{"compound": "NaPbF3", "space_group": "R3c", "system": "(11-26) face", "method": "DFT-r2SCAN", "specific surface energy [J/m^2]": 0.4}
{"compound": "HoScOs", "space_group": "Pnma", "system": "(101) face", "method": "DFT-r2SCAN", "specific surface energy [J/m^2]": 1.3}